{"formula": "amorphous InGaZnO4 of low density (5.53 g/cm³)", "case": "Zn atom (bonded to 4 O; 3.03 Å from the defect) at an O vacancy holding one H (charge -1; as H on metal; the missing O was bonded to 1 In, 2 Ga and 1 Zn; nearest metals Ga at 1.8 Å, In at 2.5 Å, Ga at 2.5 Å, Zn at 2.7 Å and Zn at 2.9 Å)", "xc": "HSE06 on r2SCAN geometries", "remark": "such values missed their lab check; a learned potential made the glass; it may ionize in a larger cell; metals trap two of the electrons, and in HSE06 such forms are almost never as stable as charge +1; includes a lasting rearrangement of the glass", "quadrupole coupling C_Q of ⁶⁷Zn [MHz]": -23.4}
{"formula": "Ag cluster (n = 5) deposited on α-cristobalite SiO2(101) with 4.9 Q³ (single) silanols per nm²", "case": "lowest form found, unreacted with the surface", "xc": "r2SCAN+rVV10", "remark": "this method missed its lab check; may include a change of the surface itself; the flat form isn't level", "energy to detach one atom as an isolated adatom [eV]": 1.53}